Computed values

According to RPBE, a •Si≡Si_2O centre near the interface of Si(001)/SiO2/Al:HfO2 (0.4 Å into the Si from interface 4, the lower (001) face of Si against SiO2, total charge 0, reaction: Si• + H2 → Si-H + H) (remark: one path at one site in one model; the released atom ends up bonded, not free; an end point may not be fully relaxed; the path dips below its start; the reactants have a lower arrangement; the same calculation in HSE06 missed its lab check) has an energy of the initial state with respect to the neutral dangling bond plus free H2 of 0.47 eV.
At the RPBE//r2SCAN+rVV10 level, the reaction Al* + F* + CH3SH(g) → Al(SCH3)* + HF(g) at a top Al atom (originally bonded to 3 O and 3 F) on fluorinated α-Al2O3 (0001) surface with an F coverage of 15.3 nm⁻² (in-plane supercell area: 1.37 nm2) (remark: not checked against measurements) shows a reaction energy of ligand uptake of 1.97 eV.
According to rev-vdW-DF2//r2SCAN+rVV10, the etch step CCl4(g) → CCl (on 4 Ni) + 3 Cl (each on 4 Ni) (CCl4 breaking its C-Cl bond) on (100)-oriented nickel with a clean surface (in-plane supercell area: 0.96 nm2) (remark: not checked against measurements) has a ΔE from the separated reactants to the product of -7.63 eV.
According to r2SCAN, an O vacancy near the interface of a Hf0.5Zr0.5O2 and SiO2 bilayer on Si(001), Hf0.5Zr0.5O2 outermost (0.2 Å into the Si from interface 4, the lower (001) face of Si against SiO2, at a site bonded to 2 Si) (remark: one site in one model; one charge is only metastable; the same calculation in HSE06 missed its lab check) has a (0/-1) charge transition level above the Si VBM of 2.29 eV, a (0/-2) charge transition level above the Si VBM of 1.68 eV and a (-1/-2) charge transition level above the Si VBM of 1.06 eV.
According to rev-vdW-DF2, chd adsorbed on Rh(111) precovered with 1.9 (Cp) per nm² (1.57 nm² cell, chd: 1,3-cyclohexadiene) has a d_min(C–Rh), adsorbate C to surface Rh of 2.12 Å and a max. C-C bond length (adsorbate) of 1.53 Å.
According to rev-vdW-DF2, the band of the Mo-O stretch of O bonded to Mo (one mode per cell) at the reacting site after the step MoO2Cl* → MoO2* + Cl* (earlier: MoO2Cl2 dissociates at its bond to Cl) on bare Ge(100), with buckled dimers (p(2×2)) (1.3 nm² cell) (remark: the product may have lower forms) has a mean bond length ⟨r⟩ of the stretching bonds of 1.707 Å.
At the PBEsol + non-self-consistent spin-orbit coupling on rescaled r2SCAN geometries level, OsAl (Pm-3m, #221) (remark: not checked against measurements) shows an area-normalized bulk ballistic conductance G_bal/A along [1-10] at 300 K of 1.25 ×10¹⁵ S/m².
At the binary-encounter-Bethe (BEB) theory on G0W0 levels//ωB97X-D3(BJ) level, gaseous BMe2(Me-amd) (name: (N,N'-dimethylacetamidinato)dimethylborane) (remark: this method missed its lab check) shows a peak value of the total electron ionisation cross-section Q_ion of 24.6 Å².
According to HISS, interstitial H near the HfO2/Ge(001) interface (3.8 Å into the amorphous HfO2 from interface 1, the upper (001) face of Ge against HfO2, bonded to 1 O at charge +1, bonded to 3 Hf at charge -1) (remark: one site in one model; includes a wider rearrangement of the stack; its rebonding leaves an atom further out short of a bond; its depth differs with its charge; the same calculation in HSE06 missed its lab check) has a Hubbard U of the defect level, U_eff, with q = 0 as the middle charge state of -2.26 eV.
According to r2SCAN, a Ga atom (with a share of the trapped electrons; neighbours O at 1.88, 1.90 and 1.91 Å; nearest metal Ga at 2.41 Å; 4.21 Å from the defect) at interstitial H (charge -1; as a hydroxyl; nearest metals Zn at 2.2 Å, Zn at 2.5 Å, Ga at 2.7 Å, Ga at 2.8 Å and Ga at 3.0 Å) in amorphous Ga-Zn oxide (Ga:Zn = 1:1) (remark: such values missed their lab check; a learned potential made the glass; metals trap two of the electrons) has a ⁷¹Ga quadrupole coupling constant (C_Q) of -22.9 MHz and a η (EFG) of 0.30.
According to rev-vdW-DF2, HfCp2Cl adsorbed on Hf/N-terminated HfN(100) has a d_min(Hf–N), adsorbate Hf to surface N of 2.22 Å, a d_min(Hf_ads-Hf_surf) of 2.99 Å, a d_min(C–Hf), adsorbate C to surface Hf of 2.39 Å, a d_min(Cl–Hf), adsorbate Cl to surface Hf of 2.59 Å, a max. Hf-C bond length (adsorbate) of 2.49 Å and a max. C-C bond length (adsorbate) of 1.49 Å.
At the r2SCAN level, interfacial Os in the Cu(111)/Si3N4(0001) coincidence interface (beta polymorph of Si3N4) (ground-state interstitial site, one solute per 0.50 nm² of interface, 9:1 surface-cell match, rotation angle 0°, Si3N4 under -0.3% and -0.3% in-plane strain) (remark: not checked against measurements; an idealized interface, with no sites tried inside the Si3N4) shows a solute segregation energy, referenced to a substitutional site in bulk Cu (negative values favour segregation) of 0.91 eV.
According to LDA, the polar orthorhombic Pca21 phase of ZrO2 codoped with nitrogen on 1.56% and hydrogen on 1.56% of the anion sites (at zero stress, Zr32O62NH supercell without domain walls, tensor axes: 1 long axis, 3 along P (P = 0 in fluorite)) (remark: not checked against measurements) has a stiffness coefficient C44 of 84 GPa, a stiffness coefficient C55 of 92 GPa and a stiffness coefficient C66 of 127 GPa.
According to r2SCAN+rVV10, the reaction I* + H* → HI(g) (recombinative desorption) at two neighbouring top atoms (Si-I and Ge-H) on Si(111) with H termination away from the reaction site (1.15 nm² simulation cell) (remark: this method missed its lab check on barriers; no saddle was found) has an activation energy of 3.05 eV.
At the HSE06 on r2SCAN geometries level, V-doped 3C-SiC (F-43m) with 6.25% of the Si sites substituted (3.0×10²¹ cm⁻³) (neutral dopants in a periodic supercell, lattice constants fixed at the undoped r2SCAN values, -42m site symmetry, without SOC) (remark: not checked against measurements) shows a calculated intrinsic band gap of the host material of 2.223 eV.
According to TASK, Nb on Hf's site near the interface of amorphous HfO2 on amorphous SiO2 (0.2 Å into the amorphous HfO2 from interface 2, at a site bonded to 7 O) (remark: one site in one model; shallow levels aren't counted; includes a wider rearrangement of the stack) has a stable charge state at the VBM of amorphous HfO2 of 1 e and a q at E_F = E_CBM of amorphous HfO2 of -4 e.
At the r2SCAN+rVV10 level, the band of the rock of NH2 bonded to Si (2 modes per cell) at the reacting site before the step N-H* + SiMe3(NMe2) → N-SiMe3* + HNMe2 on (10-10) face of beta-Si3N4 carrying 4.5 NH2 sites and 4.5 NH sites per nm² (slab model with a cell area of 1.3 nm²) (remark: not checked against measurements) shows an I_IR per cell (E ⊥ surface) of 0.1 km/mol.
At the B2GP-PLYP-D3(BJ)//ωB97X-D3(BJ) level, the gas-phase dissociative electron attachment e⁻ + NiH(dmamp) → NiH + dmamp⁻ (dmamp: 1-dimethylamino-2-methyl-2-propoxo) (remark: not checked against measurements; spin-contaminated) shows a 0 K thermochemical limit for the reaction of 2.20 eV.
At the RPBE on rev-vdW-DF2 geometries level, lone tungsten atom on a free-standing one-layer 1H-TaS2 membrane with one missing S atom in the top face (remark: the same calculation in r2SCAN+rVV10 missed its lab check) shows an energy change from an adatom on the pristine sheet to the most stable site of 0.05 eV.
According to ωB97X-D3(BJ), the transition state of the gas-phase ligand exchange Cu(dmap)2 + Al(CH3)3 → Cu(dmap)(CH3) + Al(dmap)(CH3)2 (doublet path; dmap: 1-dimethylamino-2-propoxide) has a length of the forming Al–O bond of 1.80 Å and an Al–O Mayer bond order (forming bond) of 0.87.
At the r2SCAN+rVV10 level, lone niobium atom on a free-standing one-layer 1H-MoTe2 membrane with one missing Te atom in the top face (TS for passing through the sheet) (remark: the top is a crossing of two electronic states) shows an atom height above the monolayer mid-plane of -3.27 Å, a Bader charge of Nb of 0.80 e, a local magnetic moment on the Nb atom from Hirshfeld partitioning of 2.65 Bohr magnetons, a N↑ − N↓ of 3 Bohr magnetons, a d_min(Nb–Te) of 2.71 Å and a d_min(Nb–Mo) of 3.17 Å.
At the r2SCAN level, an O atom (neighbours Ga at 1.87 Å (which has 3 O), Ga at 1.89 Å (5 O), In at 2.03 Å (5 O); 2.7 Å from the defect) at an O vacancy holding two H (charge 0; as two H on metals; the missing O was bonded to 3 Ga; nearest metals Ga at 1.9 Å, Ga at 1.9 Å, Ga at 2.1 Å, Ga at 3.1 Å and Ga at 3.6 Å) in amorphous In-Ga mixed oxide with a molar In-to-Ga ratio of 1:5 (remark: not checked against measurements; a learned potential made the glass; with the core hole its sign may differ) shows an initial-state O 1s core-level binding energy shift relative to the O average in the defect-free film of -0.38 eV and a change in the atom's initial-state O 1s binding energy on introducing the defect of -0.45 eV.
At the HSE06 ΔSCF on r2SCAN geometries level, a Ga atom (with a share of the trapped electrons; neighbours O at 1.90, 1.94 and 1.99 Å; nearest metal Zn at 2.68 Å; 1.66 Å from the defect) at an O vacancy holding one H (charge -1; as H on metal; the missing O was bonded to 1 In, 1 Ga and 2 Zn; nearest metals Zn at 1.6 Å, Ga at 1.7 Å, Zn at 2.0 Å, In at 2.6 Å and Zn at 3.2 Å) in amorphous In-Ga-Zn oxide (In:Ga:Zn = 4:2:3) (remark: not checked against measurements; a learned potential made the glass; it may ionize in a larger cell; metals trap two of the electrons, and in HSE06 such forms are almost never as stable as charge +1; without the cell's charged background, about 0.2 eV higher per unit of positive charge) shows a Ga 2p BE shift vs. mean Ga BE of the defect-free film of -0.57 eV.
According to r2SCAN, (100) cleavage through a layer of substitutional Hf on Mo sites in Mo (Im-3m, #229) (1 Hf per 4 primitive in-plane unit cells (planar density 2.52 × 10¹⁴ cm⁻²), electrically neutral cell, fracture plane between layers initially 1.58 Å apart) (remark: r2SCAN probably overstates the clean faces' magnetism) has an unrelaxed E_sep (opening δ = 0.25 Å) of 0.433 J m⁻², an unrelaxed E_sep (opening δ = 0.45 Å) of 1.138 J m⁻², an unrelaxed E_sep (opening δ = 0.61 Å) of 1.783 J m⁻², an unrelaxed E_sep (opening δ = 0.65 Å) of 1.947 J m⁻², an unrelaxed E_sep (opening δ = 0.9 Å) of 2.939 J m⁻² and an unrelaxed E_sep (opening δ = 1.4 Å) of 4.552 J m⁻².